Task: estimate the r²SCAN result for Hf3Si5 (Fdd2, no. 43).
Answer: cell volume per atom 16 Å³ per atom

Task: estimate the r2SCAN+U result for VCa2O4 (Pbca, no. 61).
Answer: ρ_calc 3.82 g/cm³ and energy relative to the most stable decomposition products 14 meV/atom

Task: estimate the r²SCAN result for TiFeN (P4/nmm, no. 129).
Answer: E_f -1.2 eV/atom

Task: estimate the r²SCAN result for GaMn3B (Pm-3m, no. 221).
Answer: bulk modulus 103 GPa

Task: estimate the r2SCAN+rVV10 result for Sb2B3N3Te3 (P321).
Answer: ρ_calc 5.02 g/cm³, energy relative to the most stable decomposition products 14 meV/atom and energy of cohesion 5.03 eV/atom

Q: What does r²SCAN give for RuBi3Sr2O12 (C2, no. 5)?
A: The bulk modulus is 86 GPa.

Task: estimate the r²SCAN result for Y4CoSi2 (C2/m).
Answer: ρ_calc 4.78 g/cm³, energy relative to the most stable decomposition products 65 meV/atom, energy of cohesion 4.93 eV/atom and N(E_F) 0.56 per eV per atom

Task: estimate the r2SCAN+rVV10 result for Ti4ScP5 (P63/mmc, no. 194).
Answer: E_f -1.4 eV/atom

Task: estimate the r²SCAN result for Sc2CaSi2 (I4/mmm, no. 139).
Answer: ρ_calc 2.73 g/cm³, energy relative to the most stable decomposition products 200 meV/atom, energy of cohesion 4.44 eV/atom and N(E_F) 0.63 per eV per atom

Task: estimate the r2SCAN+U result for Tc8Mn3Cd2Cu3O24 (Pm-3, no. 200).
Answer: cell volume per atom 11 Å³ per atom

Q: What does r2SCAN+U give for Fe2Li3O5 (C2/c, no. 15)?
A: The cell volume per atom is 8 Å³ per atom.

Task: estimate the r²SCAN result for FeCo2Si (Fm-3m, no. 225).
Answer: ρ_calc 7.65 g/cm³, energy relative to the most stable decomposition products -44 meV/atom, energy of cohesion 5.10 eV/atom and N(E_F) 0.17 per eV per atom

Task: estimate the r2SCAN+U+rVV10 result for Rh2FeCuO5 (Cmc21, no. 36).
Answer: E_f -1.0 eV/atom

Q: What does r2SCAN+U give for CuTiF6 (P-1)?
A: The cell volume per atom is 13 Å³ per atom.

Task: estimate the r²SCAN result for LiK2RbGe3Si (Pnma, no. 62).
Answer: ρ_calc 2.88 g/cm³, energy relative to the most stable decomposition products 6 meV/atom and energy of cohesion 2.82 eV/atom

Q: What does PET-MAD, harmonic, on a structure that the potential relaxed and DFT didn't give for SnAlInO5 (P2/m, no. 10)?
A: The lowest zone-center optical phonon frequency (MLIP, imaginary shown as negative) is 44 cm^-1, the maximum phonon frequency at Γ from a machine-learned interatomic potential (no NAC) is 857 cm^-1, the MLIP-predicted frequency of the softest cell-doubling mode (negative for an unstable mode) is 23 cm^-1, the MLIP minimum phonon frequency ω_min (negative if imaginary, otherwise 0) is 0 cm^-1, the MLIP maximum phonon frequency is 859 cm^-1 and the average vibrational frequency calculated with a machine-learned force field is 398 cm^-1.